According to rev-vdW-DF2, MgSb2Te4 [R-3m] has a magnetization M of 0.00 μ_B/atom.
At the at 0 K, r2SCAN+rVV10 level, Li2MgGeTe4 [I-4] shows a max. clamped EO coefficient r_ij of 7.23 pm/V, a max. n³r^S of 108.6 pm/V and a n³r^S/ε in the optimum orientation (ε ∥ applied field) of 13.21 pm/V.
According to r2SCAN, WOsB2 (tungsten osmium boride) [Amm2] has a formation energy per atom of -0.05 eV atom⁻¹.
At the rev-vdW-DF2 level, intermetallic Ca2Cu2Ga [Immm] shows a calculated band-gap energy of 0.00 eV.
At the strained cells' levels (r2SCAN, without spin-orbit coupling) level, CdIn2Se4 (cadmium indium selenide) [I-42m] shows a conduction-band deformation potential of 2.5 eV.
At the Boltzmann equation in r2SCAN level, BaSb2O6 [P-31m] shows an off-diagonal share of the lattice thermal conductivity at 300 K from r2SCAN Boltzmann transport of 2.27 %, a max/min LTC anisotropy at 300 K (DFT-r2SCAN + BTE) of 2.70, a lowest principal lattice thermal conductivity at 300 K from the phonon Boltzmann equation with r2SCAN force constants of 3.94 W/(m·K), a mean phonon Γ/ω at 300 K (r2SCAN BTE) of 0.92 % and an orientationally averaged κ_lat at 300 K from r2SCAN of 8.41 W/(m·K).
According to r2SCAN+rVV10, BaS3 (barium sulfide) [Aea2] has a magnetization M of 0.00 μ_B/atom.
According to r2SCAN+rVV10, Ba3NbAs3O [Pnma] has a bulk modulus K of 42 GPa.
At the HSE06 level, Y3IrO6 (yttrium iridium oxide) [R-3] shows a calculated band-gap energy of 3.92 eV.
At the optB86b-vdW level, YC [C2/m] shows a magnetization M of 0.00 μ_B/atom.
According to r2SCAN+U+rVV10, MnBr4 [C2/c] has a formation energy per atom of -0.59 eV atom⁻¹.
According to r2SCAN, ScFe2B2 (scandium iron boride) [Cmmm] has a G-modulus of 118 GPa and a tensile modulus of 285 GPa.
At the r2SCAN, with independent particles level, intermetallic Ta4Nb4W [I4/mmm] (gap: HSE06) shows a thickness needed to block 193 nm light to OD 3 of 34 nm, a film RI at 193 nm of 1.11 and an optical constant k of the film at 193 nm of 3.15.
According to r2SCAN+rVV10, AgNb2Te4 (silver niobium telluride) [Pm] has a bulk modulus K of 56 GPa.
According to r2SCAN+U, quasi-harmonic to first order, BaCu3O4 (barium copper oxide) [Pm-3n] has a directionally averaged coefficient of linear thermal expansion α_L at 300 K from r2SCAN+U of 14.5 ×10⁻⁶ K⁻¹, a mean linear thermal expansion coefficient from 300 to 1000 K calculated with r2SCAN+U of 15.9 ×10⁻⁶ K⁻¹, a mean Grüneisen coefficient at 300 K using Hubbard-corrected r2SCAN of 2.02 and an isochoric thermal pressure coefficient γ_V at 300 K from r2SCAN with a Hubbard U correction of 5.72 MPa/K.
At the r2SCAN level, the (10-1) surface plane of RuGe2 (ruthenium germanide) [C2/m] shows a work function of 4.59 eV.